Relaxed structures from a DFT study of Ga on Al's site near the interface of amorphous Al2O3 on amorphous InGa3Zn2O8

They can include metastable forms and reference structures, such as a clean host or a free molecule. Learned potentials proposed many of the starting structures, and made any amorphous part.

A periodic cell (Al51Ga31In10O158Zn20), relaxed in r2SCAN:
270
Lattice="11 0 0 0 11 0 0 0 25.3497" pbc="T T T"
Ga 8.359 3.903 0.235
O 7.862 9.379 0.225
O 0.275 9.905 0.283
In 2.508 3.903 0.437
Zn 7.557 0.331 0.717
Zn 3.6 0.676 0.681
O 5.613 7.197 0.752
Ga 9.579 9.09 0.928
Ga 5.537 5.238 0.963
Ga 3.421 7.341 1.011
O 5.784 3.192 1.212
O 3.679 5.47 1.162
O 8.939 5.46 1.168
In 10.97 6.189 1.25
O 1.501 7.726 1.199
O 8.969 2.819 1.62
O 2.983 2.289 1.675
Zn 10.914 2.866 1.698
O 3.283 10.101 1.726
O 0.351 0.985 1.765
Zn 1.431 9.708 1.903
O 8.972 10.553 2.139
O 6.264 0.35 2.183
O 0.778 4.461 2.322
O 9.851 7.795 2.324
Ga 6.027 2.093 2.622
O 5.996 5.505 2.806
Zn 8.289 6.401 2.777
O 3.909 7.817 2.786
O 7.246 7.994 3.122
Ga 10.276 0.377 3.16
Zn 8.679 3.673 3.284
Ga 5.604 7.285 3.323
Ga 2.809 2.008 3.455
Ga 3.834 9.858 3.45
In 7.273 10.01 3.476
O 0.364 9.828 3.597
O 4.634 2.538 3.865
Zn 4.756 4.573 3.902
O 0.934 6.716 3.872
O 7.262 2.45 3.951
Ga 10.693 8.071 3.957
O 2.844 0.341 4.126
Ga 1.251 4.811 4.075
O 9.996 1.858 4.278
O 8.711 5.235 4.315
Zn 2.777 7.136 4.34
O 5.401 9.772 4.397
O 1.739 2.944 4.575
O 3.092 5.207 4.676
O 8.648 10.681 4.931
O 2.932 8.918 5.042
Zn 1.581 10.35 5.128
Ga 8.301 1.52 5.216
O 5.131 7.226 5.157
Ga 5.483 2.451 5.56
O 5.892 4.263 5.621
O 10.002 7.992 5.625
O 0.507 4.693 5.822
Zn 10.698 2.9 5.858
Ga 4.603 8.857 5.976
O 6.644 1.146 6.122
In 7.8 4.987 6.221
Zn 4.791 5.858 6.4
O 8.752 2.858 6.506
In 2.432 3.857 6.522
Zn 10.729 6.327 6.576
O 4.039 2.437 6.729
In 9.112 9.57 6.696
O 0.513 10.293 6.676
O 4.521 10.451 6.994
O 7.072 9.166 7.2
O 0.949 2.447 7.435
O 1.347 7.055 7.402
Ga 6.297 10.812 7.396
O 9.187 5.73 7.496
O 6.303 6.02 7.64
O 3.631 5.091 7.74
Ga 0.843 8.732 7.744
Zn 1.487 0.566 7.76
O 4.196 8.051 7.792
O 8.84 0.243 8.098
Ga 4.431 1.924 8.444
In 8.03 2.216 8.486
O 10.109 8.803 8.451
O 6.114 1.175 8.704
Zn 2.857 6.7 8.68
Ga 3.841 9.793 8.675
In 6.168 7.832 8.767
O 3.133 0.748 8.888
Ga 5.433 4.834 8.923
O 1.998 9.563 8.859
O 7.113 4 9.061
Ga 0.362 2.741 9.199
Zn 8.76 5.121 9.256
O 9.646 3.228 9.539
O 5.477 9.717 9.618
O 0.234 0.887 9.712
O 4.491 3.303 9.652
O 1.6 3.962 9.818
Ga 9.575 10.951 9.807
Ga 9.491 7.911 9.919
O 4.856 6.301 9.953
O 7.757 7.363 9.992
Zn 1.895 0.069 10.357
O 9.998 6.224 10.419
O 1.994 6.946 10.53
Zn 6.284 0.247 10.566
O 8.194 1.02 10.574
Ga 3.075 3.357 10.814
O 9.813 9.485 10.979
In 0.709 5.388 11.183
O 2.982 9.813 11.277
O 2.449 1.757 11.499
In 9.158 2.599 11.683
Zn 7.9 6.315 11.734
Ga 4.509 6.338 11.756
Ga 2.166 8.288 11.801
O 3.556 4.674 12.033
O 5.309 1.022 12.062
O 0.006 3.524 12.071
O 8.203 4.453 12.14
O 6.124 6.885 12.437
Zn 3.661 0.164 12.507
O 10.29 1.044 12.804
Ga 1.06 1.562 12.766
O 3.494 7.478 12.845
Ga 9.883 9.138 12.841
O 8.547 7.849 12.96
O 0.649 8.346 12.972
O 0.659 5.658 13.283
Ga 6.192 1.859 13.404
O 1.959 0.063 13.48
Ga 6.799 8.246 13.542
O 8.038 2.107 13.623
O 5.997 3.671 13.673
Al 0.171 4.072 13.849
Zn 4.111 4.113 13.763
Al 7.839 4.091 13.832
O 6.604 10.04 13.774
O 1.393 2.794 14.034
Al 0.719 7.082 14.258
O 9.736 10.03 14.444
Ga 9.463 0.947 14.581
O 9.551 4.019 14.591
Ga 3.789 7.555 14.72
O 7.527 5.607 14.798
O 4.239 5.693 15
O 5.543 1.364 15.121
O 5.843 7.621 15.096
O 3.438 9.39 15.092
Al 2.031 10.509 15.126
O 2.102 6.827 15.269
O 10.363 7.298 15.329
Al 6.512 10.848 15.312
O 3.333 3.442 15.519
Al 5.909 5.799 15.627
Al 8.804 6.507 15.735
Al 1.529 2.53 15.813
O 8.102 0.382 15.916
O 10.585 1.916 15.879
O 0.865 4.315 15.856
Al 2.571 5.156 15.856
O 2.344 0.971 16.044
Al 9.993 9.009 15.955
O 0.73 9.671 16.035
O 8.31 8.229 16.103
Al 4.843 2.708 16.167
Al 9.87 3.578 16.378
O 5.872 4.138 16.485
O 5.798 9.82 16.524
Al 4.131 9.38 16.748
Al 6.633 8.225 16.756
O 9.065 5.198 16.935
O 8.172 2.887 16.958
O 4.177 7.684 17.092
O 6.761 6.381 17.184
Al 7.392 4.439 17.369
Al 8.061 1.225 17.479
O 2.675 5.326 17.604
O 4.409 1.963 17.665
O 2.979 10.221 17.66
O 1.651 2.596 17.766
Al 1.23 9.645 17.768
Al 2.783 1.048 17.915
O 10.289 9.139 18.103
O 10.426 3.491 18.192
Al 2.971 6.997 18.163
O 1.505 7.978 18.231
O 6.635 0.636 18.339
Al 1.303 4.359 18.35
O 9.464 0.835 18.485
Al 0.027 1.825 18.529
O 6.953 8.557 18.479
O 1.003 0.238 18.577
O 0.231 5.752 18.591
Al 7.354 6.853 18.941
Al 9.572 5.079 18.951
Al 10.86 7.459 18.953
O 7.616 4.798 19.092
O 9.102 6.887 19.085
Al 5.236 1.58 19.217
Al 9.555 10.265 19.347
Al 6.48 10.085 19.389
O 3.496 0.966 19.676
O 4.83 9.374 19.669
O 3.551 6.815 19.799
O 6.061 2.934 20.137
O 1.984 4.262 20.079
O 6.059 6.459 20.095
O 0.573 1.919 20.246
O 8.062 10.101 20.238
Al 1.09 0.172 20.475
Al 6.244 4.72 20.532
O 5.812 0.486 20.633
Al 5.005 7.849 20.65
O 2.208 9.763 20.596
O 9.887 4.719 20.677
O 0.291 7.519 20.677
Al 3.884 10.501 20.682
Al 3.035 5.511 20.84
O 10.545 10.339 20.771
Al 1.397 3.047 21.254
O 4.465 4.62 21.404
Al 6.663 1.841 21.491
Al 0.135 5.851 21.539
Al 1.83 8.169 21.539
O 6.351 8.589 21.634
O 1.889 6.261 21.946
O 3.687 8.209 21.9
Al 7.705 9.584 21.901
O 8.344 2.359 21.982
O 7.281 4.895 22.039
Al 8.971 4.231 22.151
O 1.103 0.424 22.274
O 2.777 2.464 22.263
O 0.494 3.986 22.406
O 4.011 10.946 22.492
Al 10.724 10.193 22.592
Al 4.218 3.41 22.676
O 9.196 9.07 22.724
O 9.864 6.051 22.766
O 7.197 0.109 22.865
O 5.712 2.478 22.855
O 0.914 8.847 23.043
Al 2.574 0.837 23.052
Al 8.53 1.368 23.47
Al 6.657 5.775 23.455
O 5.082 6.396 23.462
Al 4.29 7.917 23.501
Al 5.468 10.81 23.538
Al 9.322 7.486 23.555
O 10.035 0.489 23.88
O 9.322 3.786 23.953
Al 0.088 3.977 24.083
O 7.657 7.119 24.058
O 5.454 9.152 24.165
O 4.101 3.498 24.437
O 2.154 0.563 24.706
O 2.956 8.022 24.65
Al 5.76 2.609 24.777
O 6.691 4.585 24.836
Al 1.128 8.397 24.788
O 5.175 0.877 24.91
O 7.587 1.927 24.876
O 0.969 5.179 25.006
O 10.341 7.709 24.993
O 0.557 2.606 25.097
Al 6.649 8.201 25.082
Al 0.445 0.76 25.239

A periodic cell (Al51Ga31In10O158Zn20), relaxed in HSE06:
270
Lattice="11 0 0 0 11 0 0 0 25.3497" pbc="T T T"
Ga 8.369 3.926 0.216
O 7.862 9.36 0.222
O 0.277 9.897 0.272
In 2.53 3.895 0.391
Zn 7.52 0.302 0.69
Zn 3.592 0.686 0.67
O 5.617 7.187 0.716
Ga 5.542 5.238 0.943
Ga 9.579 9.085 0.92
Ga 3.429 7.325 0.986
O 3.684 5.46 1.12
O 8.936 5.483 1.146
O 5.784 3.187 1.194
In 10.964 6.187 1.231
O 1.505 7.711 1.179
O 8.983 2.854 1.597
O 0.34 0.994 1.728
O 2.965 2.31 1.67
Zn 10.932 2.882 1.65
O 3.275 10.133 1.749
Zn 1.435 9.692 1.882
O 8.972 10.539 2.139
O 6.275 0.357 2.192
O 0.723 4.489 2.347
O 9.865 7.797 2.321
Ga 6.04 2.102 2.611
O 3.919 7.819 2.748
O 5.981 5.514 2.783
Zn 8.294 6.418 2.764
Ga 10.282 0.389 3.119
O 7.237 8.004 3.106
Zn 8.678 3.68 3.267
Ga 5.601 7.292 3.307
Ga 2.815 2.028 3.452
Ga 3.839 9.896 3.459
In 7.277 10.009 3.467
O 0.364 9.844 3.583
O 4.645 2.548 3.853
O 7.273 2.455 3.936
Zn 4.756 4.582 3.894
O 0.936 6.742 3.902
Ga 10.696 8.09 3.955
O 2.854 0.371 4.143
Ga 1.247 4.833 4.077
O 9.999 1.829 4.281
O 8.688 5.243 4.3
Zn 2.793 7.148 4.293
O 5.407 9.769 4.39
O 1.75 2.966 4.572
O 3.091 5.218 4.662
O 2.942 8.931 5.009
O 8.597 10.677 4.954
O 5.118 7.227 5.136
Zn 1.579 10.347 5.111
Ga 8.296 1.521 5.203
Ga 5.469 2.466 5.557
O 5.893 4.271 5.613
O 10.002 8.028 5.623
O 0.51 4.701 5.819
Zn 10.695 2.907 5.856
Ga 4.595 8.855 5.957
O 6.633 1.176 6.122
In 7.796 4.981 6.195
Zn 4.794 5.866 6.401
O 8.746 2.859 6.489
In 2.426 3.866 6.511
Zn 10.726 6.345 6.565
O 4.038 2.455 6.735
In 9.096 9.578 6.7
O 0.555 10.304 6.692
O 4.519 10.446 6.981
O 7.075 9.185 7.23
O 0.949 2.477 7.445
O 1.305 7.082 7.449
Ga 6.287 10.826 7.367
O 9.169 5.732 7.46
O 6.295 6.022 7.646
O 3.613 5.098 7.725
Zn 1.482 0.601 7.771
O 4.2 8.053 7.77
Ga 0.836 8.766 7.78
O 8.855 0.264 8.087
Ga 4.432 1.929 8.444
In 8.027 2.213 8.466
O 10.093 8.853 8.473
O 6.11 1.165 8.698
Zn 2.846 6.708 8.666
Ga 3.843 9.791 8.655
In 6.157 7.834 8.767
O 3.138 0.75 8.884
Ga 5.432 4.839 8.924
O 2.019 9.548 8.899
O 7.104 3.987 9.044
Ga 0.355 2.749 9.212
Zn 8.759 5.116 9.218
O 9.63 3.216 9.519
O 4.476 3.31 9.644
O 5.449 9.701 9.629
O 0.246 0.888 9.702
O 1.598 3.964 9.834
Ga 9.59 10.945 9.788
Ga 9.468 7.926 9.921
O 4.857 6.3 9.956
O 7.745 7.358 9.988
Zn 1.921 0.088 10.37
O 9.996 6.236 10.381
Zn 6.277 0.238 10.563
O 8.207 1.002 10.568
O 2.011 6.944 10.555
Ga 3.074 3.366 10.826
O 9.8 9.486 10.99
In 0.697 5.417 11.145
O 2.946 9.823 11.341
O 2.444 1.779 11.54
In 9.13 2.575 11.669
Zn 7.879 6.309 11.744
Ga 4.502 6.341 11.757
Ga 2.168 8.279 11.833
O 10.97 3.532 11.981
O 3.582 4.668 12.041
O 5.326 1.007 12.082
O 8.218 4.443 12.161
O 6.113 6.887 12.444
Zn 3.681 0.143 12.547
O 10.315 1.098 12.844
Ga 1.095 1.567 12.839
Ga 9.877 9.112 12.847
O 3.494 7.463 12.868
O 8.533 7.845 12.959
O 0.641 8.321 12.987
O 0.6 5.645 13.259
Ga 6.201 1.846 13.425
O 1.986 0.094 13.544
O 8.044 2.099 13.624
Ga 6.792 8.236 13.559
O 6.011 3.656 13.688
Al 0.062 4.051 13.694
Zn 4.138 4.13 13.778
Al 7.839 4.077 13.848
O 6.596 10.028 13.797
O 1.312 2.877 14.08
Al 0.701 7.045 14.262
O 9.743 10.026 14.438
Ga 9.468 0.947 14.597
O 9.564 4.013 14.609
O 7.536 5.592 14.812
Ga 3.777 7.53 14.752
O 4.253 5.686 15.032
O 5.547 1.354 15.134
O 5.854 7.608 15.111
O 3.429 9.367 15.106
Al 2.038 10.503 15.178
O 2.09 6.758 15.251
O 10.35 7.283 15.331
Al 6.515 10.838 15.332
O 3.336 3.431 15.514
Al 5.922 5.788 15.646
Al 8.793 6.499 15.769
O 8.106 0.375 15.92
O 10.582 1.906 15.896
Al 1.487 2.528 15.859
Al 2.594 5.126 15.9
Al 9.995 8.997 15.944
O 2.333 0.983 16.061
O 0.9 4.284 16.132
O 8.317 8.228 16.115
O 0.721 9.66 16.05
Al 4.84 2.699 16.181
Al 9.894 3.569 16.407
O 5.879 4.124 16.497
O 5.797 9.806 16.534
Al 6.639 8.216 16.765
Al 4.131 9.369 16.76
O 9.069 5.177 16.945
O 8.18 2.869 16.961
O 4.166 7.673 17.082
O 6.782 6.373 17.185
Al 7.404 4.414 17.376
Al 8.071 1.211 17.488
O 2.73 5.326 17.636
O 2.959 10.213 17.64
O 4.41 1.947 17.674
O 1.645 2.541 17.823
Al 1.214 9.626 17.787
Al 2.779 1.036 17.934
O 10.296 9.116 18.119
O 10.405 3.464 18.229
Al 1.275 4.354 18.242
Al 2.98 6.993 18.178
O 1.509 7.962 18.24
O 6.643 0.618 18.341
O 9.47 0.817 18.492
O 6.946 8.535 18.487
O 0.991 0.206 18.608
Al 0.032 1.811 18.569
O 0.219 5.742 18.578
Al 7.357 6.833 18.949
Al 9.576 5.063 18.964
Al 10.859 7.439 18.959
O 7.611 4.784 19.095
O 9.1 6.868 19.094
Al 5.243 1.551 19.22
Al 6.485 10.065 19.404
Al 9.57 10.251 19.351
O 3.512 0.931 19.676
O 4.827 9.363 19.657
O 3.565 6.818 19.81
O 1.964 4.266 20.045
O 6.063 2.915 20.135
O 6.063 6.444 20.101
O 8.075 10.084 20.23
O 0.569 1.89 20.28
Al 1.083 0.146 20.493
Al 6.241 4.702 20.527
O 5.833 0.469 20.633
Al 5.01 7.839 20.645
O 2.201 9.741 20.597
O 9.883 4.708 20.687
O 0.296 7.492 20.678
Al 3.874 10.465 20.684
Al 3.03 5.49 20.81
O 10.54 10.319 20.786
Al 1.407 3.057 21.224
O 4.46 4.597 21.386
Al 6.674 1.827 21.482
Al 0.151 5.826 21.537
Al 1.832 8.145 21.535
O 6.354 8.6 21.607
O 1.908 6.253 21.933
O 3.693 8.225 21.893
Al 7.713 9.579 21.893
O 8.346 2.352 21.979
O 7.277 4.881 22.035
Al 8.963 4.222 22.147
O 2.773 2.449 22.243
O 1.106 0.383 22.289
O 0.524 3.996 22.393
O 4.013 10.944 22.483
Al 4.222 3.381 22.649
Al 10.724 10.169 22.597
O 9.194 9.057 22.724
O 5.714 2.451 22.844
O 9.885 6.036 22.773
O 7.208 0.1 22.858
Al 2.575 0.828 23.04
O 0.907 8.815 23.039
Al 6.655 5.773 23.44
O 5.09 6.408 23.433
Al 8.532 1.362 23.463
Al 9.334 7.474 23.545
Al 4.295 7.925 23.489
Al 5.474 10.814 23.516
O 10.033 0.48 23.874
O 9.33 3.777 23.939
O 7.663 7.112 24.032
Al 0.094 3.977 24.06
O 5.465 9.155 24.144
O 4.11 3.479 24.409
O 2.965 8.028 24.643
O 2.159 0.564 24.694
Al 5.77 2.595 24.762
O 6.696 4.587 24.825
Al 1.129 8.388 24.78
O 5.184 0.863 24.905
O 7.588 1.915 24.865
O 0.971 5.155 25.015
O 10.34 7.706 24.991
O 0.568 2.602 25.063
Al 6.654 8.19 25.052
Al 0.445 0.757 25.212

A periodic cell (Al51Ga31In10O158Zn20, charge -1, net moment 1 μB), relaxed in HSE06:
270
Lattice="11 0 0 0 11 0 0 0 25.3497" pbc="T T T"
Ga 8.373 3.945 0.212
O 7.869 9.366 0.203
O 0.281 9.899 0.259
In 2.524 3.899 0.402
Zn 7.55 0.315 0.702
Zn 3.592 0.684 0.673
O 5.602 7.184 0.672
Ga 5.538 5.238 0.943
Ga 9.582 9.087 0.913
Ga 3.439 7.334 0.979
O 3.682 5.466 1.109
O 8.945 5.502 1.122
O 5.78 3.192 1.186
In 10.978 6.192 1.24
O 1.512 7.718 1.168
O 8.985 2.864 1.58
O 0.336 0.986 1.726
O 2.967 2.305 1.663
Zn 10.931 2.874 1.654
O 3.278 10.116 1.73
Zn 1.43 9.702 1.883
O 8.975 10.549 2.117
O 6.275 0.361 2.178
O 0.75 4.479 2.321
O 9.866 7.805 2.309
Ga 6.038 2.105 2.608
O 3.93 7.816 2.742
O 5.982 5.524 2.773
Zn 8.293 6.415 2.752
Ga 10.273 0.388 3.132
O 7.235 8.013 3.061
Zn 8.71 3.658 3.281
Ga 5.609 7.298 3.325
Ga 3.841 9.884 3.445
Ga 2.819 2.028 3.45
In 7.279 10.016 3.462
O 0.364 9.845 3.58
O 4.644 2.549 3.846
O 7.277 2.46 3.919
Zn 4.764 4.587 3.898
O 0.932 6.737 3.855
Ga 10.693 8.088 3.95
O 2.856 0.362 4.12
Ga 1.252 4.826 4.064
O 9.989 1.866 4.253
O 8.692 5.248 4.281
Zn 2.783 7.146 4.28
O 5.411 9.753 4.372
O 1.751 2.968 4.561
O 3.09 5.227 4.648
O 8.633 10.688 4.918
O 2.95 8.922 4.997
O 5.142 7.221 5.143
Zn 1.59 10.343 5.112
Ga 8.289 1.527 5.197
Ga 5.457 2.464 5.561
O 5.888 4.269 5.605
O 9.999 8.023 5.615
O 0.504 4.712 5.799
Zn 10.681 2.921 5.862
Ga 4.604 8.851 5.955
O 6.622 1.155 6.086
In 7.801 4.989 6.182
Zn 4.8 5.863 6.41
O 8.729 2.87 6.482
In 2.418 3.877 6.516
Zn 10.726 6.348 6.569
O 4.023 2.45 6.731
In 9.099 9.584 6.692
O 0.572 10.3 6.697
O 4.519 10.445 6.972
O 7.07 9.18 7.206
O 0.935 2.491 7.438
Ga 6.291 10.827 7.363
O 9.171 5.733 7.464
O 1.306 7.081 7.451
O 3.616 5.1 7.732
O 6.307 6.011 7.651
Zn 1.482 0.624 7.751
O 4.207 8.046 7.758
Ga 0.84 8.767 7.792
O 8.84 0.266 8.077
Ga 4.42 1.927 8.442
In 8.021 2.225 8.47
O 10.094 8.861 8.481
Ga 3.845 9.786 8.645
O 6.104 1.169 8.687
Zn 2.849 6.711 8.669
In 6.167 7.835 8.758
O 3.127 0.739 8.879
Ga 5.436 4.836 8.937
O 2.032 9.51 8.927
O 7.103 3.992 9.102
Ga 0.351 2.748 9.212
Zn 8.756 5.119 9.219
O 9.629 3.222 9.528
O 4.472 3.304 9.649
O 5.448 9.699 9.624
O 0.242 0.886 9.702
O 1.597 3.963 9.839
Ga 9.584 10.938 9.779
Ga 9.469 7.928 9.927
O 4.856 6.307 9.957
O 7.742 7.37 10.001
Zn 1.907 0.066 10.358
O 9.984 6.236 10.403
Zn 6.278 0.236 10.556
O 8.2 0.994 10.574
O 2.017 6.94 10.569
Ga 3.073 3.365 10.829
O 9.806 9.483 11.004
In 0.695 5.415 11.14
O 2.939 9.831 11.363
O 2.447 1.778 11.553
In 9.121 2.574 11.661
Zn 7.886 6.304 11.742
Ga 4.501 6.344 11.755
Ga 2.166 8.282 11.837
O 10.972 3.517 11.986
O 3.585 4.67 12.048
O 5.33 1.009 12.088
O 8.227 4.442 12.186
Zn 3.666 0.175 12.537
O 6.114 6.876 12.457
Ga 1.085 1.578 12.836
O 10.306 1.103 12.863
O 3.496 7.465 12.876
Ga 9.878 9.108 12.852
O 8.538 7.833 12.985
O 0.646 8.322 13.007
O 0.592 5.641 13.265
Ga 6.202 1.844 13.43
O 1.977 0.109 13.557
O 8.042 2.1 13.65
Ga 6.793 8.23 13.56
O 6.01 3.652 13.712
Al 0.051 4.047 13.687
Zn 4.137 4.128 13.779
O 6.599 10.02 13.809
Al 7.84 4.068 13.864
O 1.299 2.88 14.096
Al 0.702 7.039 14.267
O 9.74 10.021 14.448
Ga 9.467 0.945 14.604
O 9.568 4.016 14.629
Ga 3.777 7.528 14.749
O 7.535 5.582 14.832
O 4.252 5.683 15.042
O 5.547 1.349 15.144
O 5.854 7.603 15.12
O 3.422 9.361 15.119
Al 2.033 10.502 15.18
O 2.091 6.752 15.258
O 10.356 7.277 15.345
Al 6.516 10.834 15.338
O 3.336 3.426 15.519
Al 5.92 5.785 15.654
Al 8.797 6.493 15.772
O 8.106 0.369 15.931
O 10.581 1.903 15.918
Al 1.485 2.525 15.867
Al 2.601 5.123 15.907
Al 9.994 8.993 15.944
O 2.33 0.979 16.072
O 8.318 8.219 16.128
O 0.718 9.66 16.06
Al 4.841 2.695 16.184
O 0.909 4.282 16.166
Al 9.892 3.565 16.418
O 5.873 4.122 16.513
O 5.795 9.803 16.541
Al 6.636 8.211 16.771
Al 4.129 9.366 16.767
O 8.176 2.869 16.97
O 9.068 5.177 16.958
O 4.174 7.673 17.097
O 6.776 6.368 17.198
Al 7.4 4.415 17.382
Al 8.068 1.209 17.494
O 2.738 5.326 17.645
O 4.408 1.943 17.679
O 2.959 10.21 17.65
O 1.646 2.536 17.835
Al 1.215 9.623 17.794
Al 2.779 1.033 17.939
O 10.298 9.112 18.132
O 10.402 3.462 18.237
Al 1.272 4.356 18.232
Al 2.983 6.993 18.183
O 1.511 7.959 18.243
O 6.641 0.614 18.345
O 9.469 0.818 18.497
O 6.947 8.533 18.494
O 0.986 0.204 18.613
Al 0.031 1.81 18.569
O 0.217 5.743 18.578
Al 9.575 5.062 18.966
Al 7.356 6.831 18.954
Al 10.858 7.437 18.963
O 7.611 4.781 19.102
O 9.099 6.866 19.104
Al 5.242 1.545 19.223
Al 6.483 10.06 19.412
Al 9.572 10.252 19.354
O 3.509 0.927 19.682
O 4.822 9.361 19.653
O 3.564 6.819 19.816
O 1.958 4.27 20.045
O 6.065 2.909 20.133
O 6.06 6.439 20.102
O 8.077 10.089 20.231
O 0.566 1.89 20.283
Al 1.082 0.147 20.495
Al 6.238 4.697 20.527
O 5.831 0.464 20.634
Al 5.01 7.837 20.645
O 2.194 9.738 20.591
O 9.886 4.704 20.688
O 0.298 7.487 20.68
Al 3.868 10.456 20.686
Al 3.029 5.487 20.811
O 10.539 10.321 20.79
Al 1.406 3.058 21.223
O 4.457 4.587 21.374
Al 6.674 1.822 21.483
Al 0.155 5.822 21.541
Al 1.832 8.146 21.536
O 6.361 8.607 21.588
O 1.913 6.255 21.936
O 3.694 8.243 21.888
Al 7.716 9.584 21.892
O 8.346 2.351 21.973
O 7.277 4.879 22.031
Al 8.961 4.222 22.144
O 2.772 2.45 22.24
O 1.11 0.383 22.288
O 0.528 4.001 22.393
O 4.011 10.946 22.48
Al 4.221 3.382 22.649
Al 10.725 10.172 22.601
O 9.195 9.058 22.721
O 7.207 0.106 22.85
O 5.713 2.453 22.839
O 9.881 6.037 22.768
Al 2.576 0.832 23.041
O 0.909 8.817 23.034
Al 6.653 5.776 23.433
O 5.088 6.409 23.378
Al 8.533 1.369 23.462
Al 9.335 7.474 23.544
Al 4.299 7.926 23.482
Al 5.473 10.821 23.513
O 10.032 0.482 23.868
O 9.33 3.773 23.93
O 7.66 7.117 24.02
Al 0.095 3.977 24.061
O 5.472 9.158 24.128
O 4.107 3.486 24.405
O 2.968 8.028 24.63
O 2.159 0.567 24.692
Al 5.766 2.596 24.761
O 6.695 4.593 24.817
Al 1.133 8.389 24.776
O 5.171 0.87 24.893
O 7.582 1.913 24.858
O 0.97 5.159 25.005
O 10.346 7.708 24.981
Al 6.658 8.199 25.046
O 0.565 2.599 25.057
Al 0.446 0.757 25.215
